Simulation summary

Formula; Space group; Case; Method; Remark; Mean outward NN displacement Δr around the defect [Å]; Maximum change in position of a host atom [Å]
orthorhombic Sr2SiS4; Ama2, orthorhombic; neutral S vacancy defect (Vac_S) (3-fold site), calculated in a cell of 28 atoms; HSE06 hybrid DFT; -; -0.211; 0.375
orthorhombic InGaNAs; Pmm2, orthorhombic; neutral As vacancy defect (Vac_As), calculated in a cell of 32 atoms; r2SCAN meta-GGA; -; -0.280; 0.540
trigonal ScInAlN3; P3m1, trigonal; neutral Al vacancy defect (Vac_Al) (site 1 of 2), calculated in a cell of 36 atoms; DFT (PBEsol); -; 0.559; 0.681
trigonal Ca3AuIn3Ge2; P31m, trigonal; neutral In vacancy defect (Vac_In), calculated in a cell of 27 atoms; r2SCAN meta-GGA; -; -0.030; 0.171
Ba3CaTe4; Cmmm; neutral Ca-on-Ba antisite (site 2 of 2), 32-atom cell; r2SCAN meta-GGA; -; -0.145; 0.154
monoclinic CaPt3P; Pm, monoclinic; neutral Ca vacancy defect (Vac_Ca), calculated in a cell of 30 atoms; r2SCAN meta-GGA; -; -0.039; 0.207
hexagonal GdAl3C3; P63/mmc, hexagonal; neutral C vacancy defect (Vac_C) (3-fold site), calculated in a cell of 42 atoms; DFT (PBEsol); -; 0.209; 0.276
CaNi3Si2; P6/mmm; neutral Si vacancy, 36-atom cell; r2SCAN meta-GGA; -; 0.017; 0.172
hexagonal MgCu6Al; P-6m2, hexagonal; neutral Al-on-Cu antisite (Al_Cu) (site 1 of 2), calculated in a cell of 24 atoms; r2SCAN meta-GGA; -; 0.021; 0.091
Ti6TaCo5; Immm; neutral Ti vacancy (next to 7 Co, 1 Ta and 6 Ti), 24-atom cell; DFT (PBEsol); -; -0.008; 0.355
La2RhPtP2; P3m1; neutral La vacancy, 54-atom cell; r2SCAN meta-GGA; -; -0.027; 0.272
monoclinic Zn3AsBr2I; Pm, monoclinic; neutral I-on-Br antisite (I_Br) (2-fold site), calculated in a cell of 28 atoms; r2SCAN meta-GGA; -; 0.057; 0.105
triclinic Sc5Ir3; P-1, triclinic; neutral Ir vacancy defect (Vac_Ir) (9-fold site), calculated in a cell of 32 atoms; r2SCAN meta-GGA; -; 0.069; 0.208
Sc4PtAu3; Pmmm; neutral Au-on-Sc antisite (next to 8 Au), 32-atom cell; r2SCAN meta-GGA; -; 0.294; 0.407
rhombohedral HfTi4Al2C3; R-3m, rhombohedral; neutral C vacancy defect (Vac_C) (next to 3 Hf and 3 Ti), calculated in a cell of 40 atoms; r2SCAN meta-GGA; -; 0.061; 0.086
trigonal Sc6PtTe2; P31m, trigonal; neutral Sc vacancy defect (Vac_Sc) (12-fold site), calculated in a cell of 27 atoms; r2SCAN meta-GGA; -; -0.090; 0.315
PdCuAl2; P4/mmm; neutral Cu vacancy, 32-atom cell; r2SCAN meta-GGA; -; -0.059; 0.059
orthorhombic KHg2AlS4; I222, orthorhombic; neutral K vacancy defect (Vac_K), calculated in a cell of 32 atoms; r2SCAN meta-GGA; -; 0.094; 0.211
tetragonal MoPt6Pd; P4/mmm, tetragonal; neutral Mo vacancy defect (Vac_Mo), calculated in a cell of 32 atoms; r2SCAN meta-GGA; -; -0.019; 0.031
cubic LiNbFeSn; F-43m, cubic; neutral Sn-on-Nb antisite (Sn_Nb), calculated in a cell of 32 atoms; r2SCAN meta-GGA; doubtful; 0.005; 0.063
Nb13Au3; Pmmm; neutral Au-on-Nb antisite (site 3 of 6), 32-atom cell; r2SCAN meta-GGA; -; 0.008; 0.090
Zr2S3; R-3; neutral Zr vacancy (site 1 of 3), 40-atom cell; r2SCAN meta-GGA; -; 0.053; 0.103
rhombohedral MgSn2; R32, rhombohedral; neutral Sn vacancy defect (Vac_Sn) (next to 6 Mg and 6 Sn), calculated in a cell of 24 atoms; DFT (PBEsol); -; -0.057; 0.191
cubic CaGa2O4; Fd-3m, cubic; neutral Ga vacancy defect (Vac_Ga), calculated in a cell of 28 atoms; r2SCAN meta-GGA; -; 0.240; 0.319
trigonal Mo2SnS6; P3m1, trigonal; neutral S vacancy defect (Vac_S) (site 4 of 6), calculated in a cell of 36 atoms; r2SCAN+rVV10; -; -0.001; 0.108
trigonal VTaC2; P3, trigonal; neutral Ta vacancy defect (Va_Ta) (site 1 of 3), calculated in a cell of 36 atoms; r2SCAN meta-GGA; -; 0.048; 0.210
tetragonal MgRh2In; P4/mmm, tetragonal; neutral In-on-Mg antisite (In_Mg), calculated in a cell of 32 atoms; r2SCAN meta-GGA; -; 0.001; 0.039
triclinic TiMo3S6Te2; P1, triclinic; neutral S vacancy defect (Vac_S) (site 5 of 6), calculated in a cell of 24 atoms; r2SCAN+D3(BJ); -; -0.008; 0.089
In2AlPAs2; P3m1; neutral P vacancy (next to 3 Al and 1 In), 48-atom cell; r2SCAN meta-GGA; -; -0.110; 0.870
rhombohedral Sr2SbBr; R-3m, rhombohedral; neutral Sb vacancy defect (Vac_Sb), calculated in a cell of 28 atoms; r2SCAN meta-GGA; -; -0.020; 0.057
BaLa5S8; I-4; neutral La vacancy (site 1 of 2), 28-atom cell; r2SCAN meta-GGA; -; 0.146; 0.172
monoclinic Pb5Sn3SeTe7; Cm, monoclinic; neutral Pb vacancy defect (Vac_Pb) (site 2 of 5), calculated in a cell of 48 atoms; r2SCAN meta-GGA; -; 0.003; 0.258